Calculated properties

r²SCAN+D3(BJ) run on rhombohedral Ti3S3Se2Te (space group No. 146), +3.6% uniaxial strain along [0001] finished: lowest Γ-point phonon frequency excluding acoustic modes (imaginary reported as negative) = 100.8 1/cm
MS1 run on tetragonal SnCd3Te4 (space group No. 121) finished: formation energy from the elements = -0.30 eV/atom
r²SCAN+SOC run on orthorhombic Cu4Si (space group No. 65) finished: formation energy from the elements = 0.05 eV/atom
LAK run on NiPdIn4 (space group P4/mmm) finished: cell volume per atom = 22.3 A^3/atom